DFT results

crystal; symmetry; functional; result
K₂UPu₂S₆; C2/m, #12; r²SCAN+rVV10 shifted to the HSE06 gap; "computed absorption onset energy minus bandgap 0.30 eV; lowest photon energy with direct absorption coefficient α_dir ≥ 10 μm⁻¹ 2.79 eV; α at 589 nm (direct transitions only) 0.00 per μm; η_max of an ideal 0.5 μm thick solar cell (direct transitions only) 10.2 %"
Y₂V₃O₉; P2₁, #4; r²SCAN+U; elastic stiffness C46 -0.8 GPa
Mg₄Zn₃; P6₃/m, #176; DFT-r2SCAN; "mean Bader effective charge QB of Mg 1.38 e; mean Bader effective charge QB of Zn -1.84 e"
Y2MgRh4Sn3; P-4m2; DFT-r2SCAN; "Y-4d N(EF) per eV per Y atom 0.79; Rh-4d N(EF) per eV per Rh atom 0.45; Sn-5s N(EF) per eV per Sn atom 0.056; Sn-5p N(EF) per eV per Sn atom 0.42"
Cs₃TlV₂Cl₉; C2/m, #12; DFT-HSE06; computed energy gap 0.75 eV
Zn₃MnCr₈Se₁₆; R3m, #160; DFT-r2SCAN; mean atomic volume 21.1 A^3/atom
Zr₅Ge₄; Pnma, #62; DFT-r2SCAN; "n(Zr 4d) per atom summed over filled states 3.1; occupied Zr 4d band centre relative to EF -2.04 eV; n(Ge 4s) per atom summed over filled states 1.3; occupied Ge 4s band centre relative to EF -8.97 eV; n(Ge 4p) per atom summed over filled states 3.0; occupied Ge 4p band centre relative to EF -2.94 eV"
Y₃Rh₂Cu; P-3m1, #164; DFT-r2SCAN; "R(450 nm) 38 %; R(550 nm) 44 %; R(633 nm) 55 %; R(650 nm) 56 %"
FrCuFeF₆; P1, #1; DFT-HSE06; "computed Eg (direct) 3.86 eV; computed band gap including spin-orbit coupling 3.85 eV"
Mg₄TaPd₅; P4/mmm, #123; DFT-r2SCAN; mean atomic volume 15.7 A^3/atom
HfCr₂Al₄; I4/mmm, #139; DFT-r2SCAN; "ε″ (interband, 0.5 eV) 60; ε″ (interband, 0.75 eV) 39; ε″ (interband, 1 eV) 29; ε″ (interband, 1.25 eV) 25; ε″ (interband, 1.5 eV) 28; ε″ (interband, 2 eV) 23"
LaZn₂Ga₂; I4/mmm, #139; DFT-r2SCAN; "shear modulus G 44.6 GPa; Young modulus 113 GPa; ν 0.26; crystal density 6.96 g/cm3; B 78.3 GPa; universal anisotropy 0.36"
Fr₃Cl₂F; P-3m1, #164; r²SCAN+rVV10; "principal component of the electric field gradient at the chlorine site 0.59 ×10²¹ V/m²; EFG asymmetry parameter η at the Cl site 0.00; size of the Cl NMR quadrupolar coupling CQ 1.16 MHz; maximum chlorine nuclear quadrupole resonance (NQR) frequency 0.582 MHz; principal component of the electric field gradient at the fluorine site -0.098 ×10²¹ V/m²; EFG asymmetry parameter η at the F site 0.00"
SrGa₂Te₄; I4/m, #87; r²SCAN+rVV10; energy separation between the two highest valence bands 0.15 eV
SrCuSbOSe₂; P2₁/m, #11; DFT-r2SCAN; "elastic stiffness C11 96.1 GPa; elastic stiffness C12 33.3 GPa; elastic stiffness C13 33.3 GPa; elastic stiffness C22 107 GPa; elastic stiffness C23 33.5 GPa; elastic stiffness C33 73.7 GPa"
MoBr₂Cl₂; C2/m, #12; r²SCAN+U+rVV10 shifted to the HSE06 gap; "static index of refraction (electronic only) 2.36; ion-clamped dielectric constant 5.56; index of refraction at 589 nm 3.23; optical birefringence (λ → ∞) 0.375; birefringence (λ = 589 nm) 1.635; lowest photon energy with direct absorption coefficient α_dir ≥ 1 μm⁻¹ 1.42 eV"